DFT results

crystal & symmetry & system & method & calculated band gap [eV] \\
\hline
AgAuGeO2 & C2/c & on the lattice of AgAuSnO2 & HSE06 & 2.40 \\